First-principles data

r2SCAN predicts that LaRh2Al10 (#63) has a mean Bader charge (La) of 1.24 e, a mean Bader charge (Rh) of -4.16 e and a mean Bader charge (Al) of 0.71 e.
r2SCAN+rVV10 gives TlAuI3 (#12) a mean Bader charge (Tl) of 0.65 e, a mean Bader charge (Au) of 0.05 e and a mean Bader charge (I) of -0.24 e.
r2SCAN predicts that LaYCo10 (#47) has a mean Bader charge (La) of 1.41 e, a mean Bader charge (Y) of 1.68 e and a mean Bader charge (Co) of -0.31 e.
r2SCAN gives AgNi5Te8 (#216) a mean Bader charge (Ag) of 0.00 e, a mean Bader charge (Ni) of 0.11 e and a mean Bader charge (Te) of -0.07 e.